Crystal, Symmetry, Case, Method, Surface energy per unit area [J/m^2]
Rh₂Sn, No. 62, "(001) face, thickness t = 4.0 Å", PBEsol, 1.8